DFT results

According to DD-PBE0 on HSE06 geometries, a complex of an O atom occupying a N lattice site and a Ti atom occupying an Al lattice site in 2H-aluminium nitride (charge +1, spin 1/2, about Cs symmetry, nucleus: Al with 4 N at 1.87 to 1.91 Å, 2.98 Å from the atom with the most spin, mean of 2 alike) has a quadrupole coupling constant CQ(²⁷Al) of 4.17 MHz and a ∫(ρ↑ − ρ↓) dV over the atom's Voronoi cell of 0.002 electrons.

At the PBEsol on HSE06 geometries level, a complex of a Si atom occupying an Al lattice site and a Zn atom occupying an Al lattice site in α-aluminum(III) oxide (charge +1, spin 1/2, about C1 symmetry, nucleus: Al with 6 O at 1.85 to 1.97 Å, 1.86 Å from the atom with the most spin) shows a quadrupole coupling constant CQ(²⁷Al) of 2.99 MHz and a ∫(ρ↑ − ρ↓) dV over the atom's Voronoi cell of -0.002 electrons.